First-principles data

tin lithium silver hydride Sn2LiAg3H4 [C2] by DFT-PBEsol => volumetric mass density 6.724 g/cm³, average distance from each atom to its closest neighbor 1.806 Å, lattice constant a 5.466 Å, b 10.49 Å, c lattice constant 5.604 Å, β (conventional cell) 118.5 °
Ir-Rh compound IrRh2 [P-3m1], -2.4% biaxial strain in the (0001) plane by DFT-PBE => volume 13.7 Å³ per atom
SnCdSeTe [R3m] by DFT (LDA) => calculated bandgap 0.00 eV
Dy-Mn-Al compound Dy6Mn7Al16 [I4/mmm] by DFT-PBE => formation energy -0.32 eV per atom
barium strontium titanium oxide BaSr2Ti3O9 [P-3m1], +2% biaxial strain in the (11-20) plane by SevenNet-0 (machine-learned potential) => volume 12.9 Å³ per atom
C [R-3m], started as R-3m (form 1) by DFT (LDA) (remark: doubtful: the cell is unstable against strain in DFT) => elastic stiffness constant C11 1069 GPa, elastic stiffness constant C12 191.3 GPa, elastic stiffness constant C13 -4.97 GPa, elastic stiffness constant C33 30.63 GPa, elastic stiffness constant C44 -10.31 GPa
CaZn3O4 [I-42m], -0.5% uniaxial strain along [100] by DFT (r2SCAN) => average electron effective mass 0.28 m_e
cobalt chloride CoCl2 [C2/m] by rVV10 => lattice constant a 6.217 Å, b 3.560 Å, c lattice constant 6.021 Å, volumetric mass density 3.449 g/cm³, average distance from each atom to its closest neighbor 2.450 Å, β (conventional cell) 110.3 °; vs measured: CoCl2 (hexagonal, R-3m): density 3.36 g/cm³ (298 K)